First-principles data

Task: estimate the r²SCAN result for Ti6IrZn in Pm-3.
Answer: spectral position of the reflectivity minimum 410 nm and dip reflectance 46 %

Q: What does r²SCAN give for Y<sub>3</sub>RhIr<sub>2</sub>ZnIn<sub>2</sub> in Amm2, No. 38?
A: The plasma energy ħω_p is 3.14 eV, the r.m.s. Fermi speed is 3.33 ×10⁵ m/s, the λ × ρ<sub>0</sub> is 18.9 ×10⁻¹⁶ Ω m², the plasma frequency along the direction where it is lowest is 2.78 eV, the maximum plasma frequency is 3.62 eV and the best-axis ρλ is 13.1 ×10⁻¹⁶ Ω m².

Task: estimate the r²SCAN+rVV10 result for half-Heusler GdPtBi.
Answer: mean atoms-in-molecules (AIM) charge on Gd 1.61 e, mean atoms-in-molecules (AIM) charge on Pt -1.43 e and mean atoms-in-molecules (AIM) charge on Bi -0.18 e

Q: What does r²SCAN give for Zr<sub>3</sub>TiZn<sub>4</sub> in P4/mmm, No. 123?
A: The magnetization M is 0.00 μB per atom.

Q: What does r²SCAN give for La<sub>3</sub>Pd<sub>4</sub>Ga<sub>4</sub> in Immm, No. 71 (remark: elastically unstable)?
A: The elastic constant C<sub>44</sub> is 22.7 GPa, the elastic constant C<sub>55</sub> is -1.4 GPa and the elastic constant C<sub>66</sub> is 55.0 GPa.

Task: estimate the r²SCAN result for CaY<sub>3</sub>Fe in Pm-3m, No. 221.
Answer: spectral position of the reflectivity minimum 480 nm and dip reflectance 50 %

Q: What does r²SCAN+rVV10 give for K<sub>4</sub>Ce<sub>3</sub>HfSe<sub>8</sub> in R-3m, No. 166?
A: The electron occupation of the 3p subshell per potassium atom is 6.0, the occupied K 3p band center relative to the Fermi level is -15.39 eV, the electron occupation of the 5d subshell per cerium atom is 1.8, the electron occupation of the 4f subshell per cerium atom is 1.3, the occupied Ce 4f band center relative to the Fermi level is -0.95 eV and the electron occupation of the 5d subshell per hafnium atom is 2.6.

Q: What does r²SCAN+rVV10 shifted to the HSE06 gap give for C<sub>22</sub>H<sub>10</sub>N<sub>8</sub>PtS<sub>8</sub> in P-1, No. 2?
A: The refractive index for 589 nm light polarised at an angle of 53° to the b-axis is 2.08, the refractive index at 589 nm in a direction 32° from the a axis is 2.83 and the refractive index for 589 nm light polarised at an angle of 41° to the b-axis is 4.53.

Task: estimate the r²SCAN result for ScNi<sub>4</sub>Ga in F-43m, No. 216.
Answer: principal EFG component V<sub>zz</sub> at the Sc site 0.00 ×10²¹ V/m², principal EFG component V<sub>zz</sub> at the Ni site -4.28 ×10²¹ V/m², η<sub>Q</sub>(Ni) 0.00, unsigned quadrupole coupling constant (QCC) of Ni 16.8 MHz, highest-frequency Ni NQR line 8.38 MHz and principal EFG component V<sub>zz</sub> at the Ga site 0.00 ×10²¹ V/m²

Task: estimate the r²SCAN+rVV10 shifted to the HSE06 gap result for LiAg<sub>2</sub>BrCl<sub>2</sub> in Cmc2<sub>1</sub>, No. 36.
Answer: refractive index along the a axis at 589 nm 1.89, refractive index at 589 nm for light polarized along b 1.92 and refractive index along the c axis at 589 nm 1.97

Q: What does r²SCAN give for MgNi<sub>3</sub>Si<sub>2</sub> in P6<sub>3</sub>/mmc, No. 194?
A: The product of resistivity and electron mean free path along the least favourable axis is 14.4 ×10⁻¹⁶ Ω m².

Q: What does r²SCAN give for Sr<sub>2</sub>TiRuO<sub>6</sub> in P4/mmm, No. 123?
A: The net magnetization is 0.19 T and the electron spin polarisation at ε<sub>F</sub> is -97 %.

Task: estimate the r²SCAN result for MgRuRhSn in F-43m, No. 216.
Answer: mean atoms-in-molecules (AIM) charge on Mg 1.61 e, mean atoms-in-molecules (AIM) charge on Ru -0.98 e, mean atoms-in-molecules (AIM) charge on Rh -1.10 e and mean atoms-in-molecules (AIM) charge on Sn 0.48 e

Task: estimate the r²SCAN+rVV10 result for C<sub>16</sub>H<sub>14</sub>ClNO in P2<sub>1</sub>, No. 4.
Answer: distance between the nearest carbon and hydrogen atoms 1.08 angstrom, first-neighbor distance r(C–C) 1.39 angstrom, distance between the nearest carbon and nitrogen atoms 1.44 angstrom, distance between the nearest oxygen and nitrogen atoms 1.44 angstrom and distance between the nearest carbon and chlorine atoms 1.75 angstrom

Task: estimate the r²SCAN shifted to the HSE06 gap result for Hg<sub>3</sub>AsS<sub>4</sub>Cl in P6<sub>3</sub>mc, No. 186.
Answer: computed blueshift of the absorption onset from the bandgap 0.42 eV, energy at which direct absorption first reaches 10 per micrometre 3.01 eV, α<sub>dir</sub>(589 nm) 0.00 per μm and maximum theoretical PV efficiency for a 0.5-micrometer-thick absorber (direct absorption only) 6.6 %

Task: estimate the r²SCAN+rVV10 result for BaIrGe in P4/nmm, No. 129 (remark: metallic, and in good metals electrons carry most of the heat).
Answer: ratio of bulk modulus to shear modulus 1.49, longitudinal sound velocity 2.85 km/s, S-wave velocity V<sub>S</sub> 1.70 km/s, Debye velocity 1.88 km/s, Θ<sub>D</sub> 184 K and amorphous limit of the lattice thermal conductivity 0.37 W m-1 K-1